DFT results

When Co substituting for Mn in a sheet of Ca2MnI6 (1 in 4) is calculated with HSE, the electron affinity is 3.9 eV.
We ran HSE on a (010)-oriented slab of Al2BAs3 (film thickness ~11 Å, plane indexed on the ordered lattice, P replacing the outermost As atoms) and found that its electron affinity is 3.8 eV.
We ran DFT-LDA on a (100)-oriented surface of Cs2PtF4Cl2 (space group I4/mmm) (10.4 Å thick film) and found that its electron affinity is 4.8 eV.
When a (10-11)-oriented surface of SrMg2P2O8 (space group P-3) (3.9 Å thick film) is calculated with GGA-PBEsol, the electron affinity is 2.5 eV.